Calculated properties

Crystal, Space group, System, Theory, Remark, Result, measured
Ti2InC, #194, -, hybrid DFT (HSE06), -, calculated energy band gap 0.00 eV, "band gap 0 eV (a metal, no gap)"
rhombohedral LaAlO3, R-3c, -1% uniaxial strain along [11-20], DFT (PBEsol), without LO-TO splitting, ω_max(Γ) 759 1/cm, -
GaIn3As3Sb, #156, -, DFT (r2SCAN), -, wavenumber of the lowest-lying optical phonon at the Brillouin zone centre (negative if imaginary) 30.62 1/cm, -
HfNi2Si2, #139, -, DFT (r2SCAN), -, ρλ product along [001] 7.122 10⁻¹⁶ Ω m², -
TaSi, Pnma, +0.5% uniaxial strain along [001], r2SCAN+SOC, -, calculated energy band gap 0.00 eV, -
RbScGeCl6, P312, "-2.25% biaxial strain in the (10-10) plane, other dimensions held", DFT (PBEsol), -, calculated energy band gap 3.04 eV, -
Hf2SnVO8, #35, -, PET-OMat-S (machine-learned potential), -, bulk modulus B 201 GPa, -
YLu2TaO7, #63, -, SevenNet-l3i5 (machine-learned potential), -, bulk modulus B 167 GPa, -
MgO2, Immm, -, DFT (r2SCAN), -, static dielectric constant κ 10.4, -
Ti4Fe, #87, -, r2SCAN-L, -, N(E) within ~0.2 eV of E_F 1.301 states/eV per atom, -
SrAgRhH6, #216, -, DFT (r2SCAN), -, cell volume per atom 10.6 Å^3/atom, -
K3BiF6, #146, -, DFT (PBEsol), -, "C44 11.83 GPa; maximum zone-centre phonon frequency ω_max of the modelled cell 419.8 1/cm; isotropic Poisson ratio (VRH) 0.325; v_L (polycrystal) 3.347 km/s; speed of sound (shear waves, polycrystal) 1.704 km/s; Debye temperature from elastic constants 209.8 K", -